## orthorhombic intermetallic TaRu₂ in Cmmm, #65
r²SCAN results
average Bader volume of Ta: 13.0 Å^3
average Bader volume of Ru: 15.9 Å^3

## triclinic MnFe₃Sb₂P₆O₂₄ in P1, #1
r2SCAN+U results
average Bader volume of Mn: 9.2 Å^3
average Bader volume of Fe: 7.8 Å^3
average Bader volume of Sb: 19.8 Å^3
average Bader volume of P: 2.8 Å^3
average Bader volume of O: 15.7 Å^3

## monoclinic lanthanum platinum germanide LaPt₂Ge₂ in P2₁/m, #11
r²SCAN results
average Bader volume of La: 21.0 Å^3
average Bader volume of Pt: 22.7 Å^3
average Bader volume of Ge: 15.6 Å^3

## hexagonal zirconium cobalt silicide ZrCo₆Si₄ in P6̄m2, #187
r²SCAN results
average Bader volume of Zr: 13.1 Å^3
average Bader volume of Co: 11.8 Å^3
average Bader volume of Si: 11.3 Å^3

## LaAu3In4 in P4/mmm
r²SCAN results
average Bader volume of La: 24.4 Å^3
average Bader volume of Au: 26.9 Å^3
average Bader volume of In: 21.4 Å^3

## tetragonal calcium rhodium zinc germanide Ca₂Rh₃ZnGe₄ in P4̄m2, #115
r²SCAN results
average Bader volume of Ca: 13.5 Å^3
average Bader volume of Rh: 21.7 Å^3
average Bader volume of Zn: 15.1 Å^3
average Bader volume of Ge: 18.5 Å^3

## Zr5Fe2Pt in I4/mcm
r²SCAN results
average Bader volume of Zr: 16.5 Å^3
average Bader volume of Fe: 20.1 Å^3
average Bader volume of Pt: 29.7 Å^3

## monoclinic rubidium lanthanum yttrium sulfide Rb₃LaY₂S₆ in C2/m, #12
r2SCAN+rVV10 results
average Bader volume of Rb: 27.6 Å^3
average Bader volume of La: 21.2 Å^3
average Bader volume of Y: 14.8 Å^3
average Bader volume of S: 33.9 Å^3

## rhombohedral K₃B₆O₁₀Cl in R3m, #160
r²SCAN results
average Bader volume of K: 19.8 Å^3
average Bader volume of B: 1.4 Å^3
average Bader volume of O: 15.1 Å^3
average Bader volume of Cl: 40.4 Å^3

## tetragonal intermetallic Mg₄Pd₅Bi in P4/mmm, #123
r²SCAN results
average Bader volume of Mg: 5.6 Å^3
average Bader volume of Pd: 24.6 Å^3
average Bader volume of Bi: 22.7 Å^3

## cubic lanthanum zinc silicide La₂ZnSi in Fm3̄m, #225
r²SCAN results
average Bader volume of La: 24.1 Å^3
average Bader volume of Zn: 24.2 Å^3
average Bader volume of Si: 30.8 Å^3

## monoclinic K₂LuCO₇P in P2₁/m, #11
r²SCAN results
average Bader volume of K: 19.8 Å^3
average Bader volume of Lu: 12.6 Å^3
average Bader volume of C: 3.5 Å^3
average Bader volume of P: 2.9 Å^3
average Bader volume of O: 17.2 Å^3

## YNi4Al in Cmmm
r²SCAN results
average Bader volume of Y: 14.3 Å^3
average Bader volume of Ni: 15.4 Å^3
average Bader volume of Al: 7.2 Å^3

## hexagonal intermetallic Sc₃Sn in P6₃/mmc, #194
r²SCAN results
average Bader volume of Sc: 17.0 Å^3
average Bader volume of Sn: 40.2 Å^3

## RuB2 in Pmmn
r²SCAN results
average Bader volume of Ru: 12.9 Å^3
average Bader volume of B: 7.0 Å^3

## tetragonal samarium ruthenium silicide Sm₂Ru₃Si₅ in P4/mnc, #128
r²SCAN results
average Bader volume of Sm: 17.4 Å^3
average Bader volume of Ru: 18.2 Å^3
average Bader volume of Si: 15.0 Å^3

## orthorhombic AgP₃O₉ in C222₁, #20
r²SCAN results
average Bader volume of Ag: 13.9 Å^3
average Bader volume of P: 2.9 Å^3
average Bader volume of O: 15.2 Å^3

## Ba3Sb4 in Fdd2
r2SCAN+rVV10 results
average Bader volume of Ba: 30.3 Å^3
average Bader volume of Sb: 46.5 Å^3

## monoclinic intermetallic VMoPt₆ in C2/m, #12
r²SCAN results
average Bader volume of V: 9.3 Å^3
average Bader volume of Mo: 12.1 Å^3
average Bader volume of Pt: 16.4 Å^3

## NbIr4Al3 in P4/mmm
r²SCAN results
average Bader volume of Nb: 12.9 Å^3
average Bader volume of Ir: 21.7 Å^3
average Bader volume of Al: 4.1 Å^3

## Ca3Au2Ge in Cmmm
r²SCAN results
average Bader volume of Ca: 13.9 Å^3
average Bader volume of Au: 33.2 Å^3
average Bader volume of Ge: 33.2 Å^3

## orthorhombic Tl₂LiPS₄ in Fddd, #70
r2SCAN+rVV10 results
average Bader volume of Li: 3.4 Å^3
average Bader volume of Tl: 32.5 Å^3
average Bader volume of P: 9.8 Å^3
average Bader volume of S: 30.3 Å^3

## Ti2O3 in Immm
r2SCAN+U results
average Bader volume of Ti: 8.2 Å^3
average Bader volume of O: 13.4 Å^3

## CrPd6Sn in P4/mmm
r²SCAN results
average Bader volume of Cr: 10.9 Å^3
average Bader volume of Pd: 16.2 Å^3
average Bader volume of Sn: 15.3 Å^3

## hexagonal americium chloride AmCl₃ in P6₃/m, #176
r²SCAN results
average Bader volume of Am: 18.8 Å^3
average Bader volume of Cl: 26.3 Å^3

## hexagonal intermetallic YPt₂Ga₃ in P6/mmm, #191
r²SCAN results
average Bader volume of Y: 15.7 Å^3
average Bader volume of Pt: 21.4 Å^3
average Bader volume of Ga: 15.4 Å^3

## monoclinic vanadium nickel silicide V₂NiSi₂ in C2/m, #12
r²SCAN results
average Bader volume of V: 10.7 Å^3
average Bader volume of Ni: 13.3 Å^3
average Bader volume of Si: 14.5 Å^3

## rhombohedral yttrium silver selenide Y₂AgSe in R3̄m, #166
r2SCAN+rVV10 results
average Bader volume of Y: 16.7 Å^3
average Bader volume of Ag: 35.3 Å^3
average Bader volume of Se: 31.2 Å^3

## triclinic C₂₂H₁₂F₈N₆NiO₂ in P1̄, #2
r2SCAN+rVV10 results
average Bader volume of Ni: 11.5 Å^3
average Bader volume of C: 7.8 Å^3
average Bader volume of O: 16.5 Å^3
average Bader volume of N: 13.8 Å^3
average Bader volume of H: 6.0 Å^3
average Bader volume of F: 14.8 Å^3

## vacancy-ordered double perovskite Cs2SnCl6 in Fm-3m
r2SCAN+rVV10 results
average Bader volume of Cs: 35.8 Å^3
average Bader volume of Sn: 12.3 Å^3
average Bader volume of Cl: 31.1 Å^3

## Y6C2OS3 in C2/m
r²SCAN results
average Bader volume of Y: 14.4 Å^3
average Bader volume of C: 20.5 Å^3
average Bader volume of O: 15.8 Å^3
average Bader volume of S: 25.8 Å^3

## CaEuAu2Ge2 in Imm2
r²SCAN results
average Bader volume of Ca: 13.5 Å^3
average Bader volume of Eu: 19.2 Å^3
average Bader volume of Au: 26.8 Å^3
average Bader volume of Ge: 21.8 Å^3